Computed values

| Formula | Symmetry | System | Method | Remark | Calculated widest gap near the Fermi level [eV] | Calculated gap between filled and empty levels [eV] | Net spin moment of the cell [μB] | Largest spin moment on one atom [μB] |
|---|---|---|---|---|---|---|---|---|
| InGa3Al3P7 | R3m | Vac_Ga^{0} center (site 2 of 3), 42-site supercell | HSE | doubtful: the run may have ended in a false, metastable or unconverged electronic or spin state | 0.879 | 0.000 | 0.496 | 0.312 |